First-principles data

| Formula | Space group | Method | Result |
|---|---|---|---|
| ordered Cs0.5K0.5CuI2 | I222 | r2SCAN+rVV10 | enthalpy of formation -0.88 eV per atom |
| Y2Zn3Sn | Fmmm | r2SCAN meta-GGA | electron occupation of the 5p subshell per tin atom 3.6; occupied Sn 5p band center relative to the Fermi level -2.70 eV |
| Cs2WBr4Cl2 | C2/m | r2SCAN+U+rVV10 | volume 32.3 A^3/atom |
| ordered Sr3BiSb0.5P0.5 | P21/c | r2SCAN + SOC | spin splitting of the valence band 0.00 meV; k-linear spin-splitting coefficient of the valence band 0.00 eV Å; conduction band spin-splitting energy 0.00 meV; CB spin-splitting coefficient α 0.00 eV Å |